1. bare β-Si3N4 (10-10) surface, surface Si atom (bonded to 4 N; 0.6 Å below the adsorbate-free surface's top heavy atom; one of 3 alike) beside intact adsorbed HNMe2, coverage 0.76 × 10¹⁴ cm⁻²: r2SCAN+rVV10 (remark: a bond of the surface opens) shortest bond length Si-N 1.68 Å, longest bond length Si-N 2.08 Å